- CoMn3Ni4 (P4/mmm): DFT-LDA (remark: not the ground state) theoretical bandgap energy 0.00 eV
- Pb3Fe3Ru3TiHf2 (Imm2): SevenNet-0 (machine-learned potential) (remark: without LO-TO splitting) highest Γ-point phonon frequency 238 cm⁻¹
- Cs2KCoH6 (Fm-3m): DFT (PBEsol) bulk modulus B 25 GPa
- AlPt2La (R-3m): r2SCAN+SOC density of states N(E) averaged over approximately EF ± 0.2 eV 0.507 states/eV per atom, mean magnitude of the group velocity on the Fermi surface 5.124 10⁵ m/s
- ordered Mg0.2Zn0.8S0.8Te0.2 (R3m): HSE06 hybrid DFT theoretical Eg^dir 1.254 eV
- Ir3CoLa4Ge4 (I-42m): BEEF-vdW density of states N(E) averaged over approximately EF ± 0.4 eV 0.656 states/eV per atom, near-EF spin polarization 10.01 %, maximum spin magnetic moment on a single atom 0.873 μ_B
- RuHfN (P4/nmm): PET-MAD-S 1.6 (machine-learned potential) G_VRH 170.2 GPa, VRH Young's modulus 420.7 GPa, stiffness matrix element C11 517.4 GPa, stiffness matrix element C12 200.2 GPa, stiffness matrix element C13 135.9 GPa, stiffness matrix element C33 433.3 GPa
- PbTiZrS2 (Cmcm): HSE12s (remark: without LO-TO splitting) highest Γ-point phonon frequency 400 cm⁻¹
- HfBaSb2O8 (P-3m1): PBEsol+D3(BJ) V/N 17.3 Å³ per atom
- AlTaZrC (P-6m2): HSEsol density of states N(E) averaged over approximately EF ± 0.2 eV 0.296 states/eV per atom
- Zn3AgKS2O2 (Cm): SevenNet-0 (machine-learned potential) formation energy -0.89 eV per atom
- SrRbCsSe2O8 (R3m): DFT-LDA V/N 15.9 Å³ per atom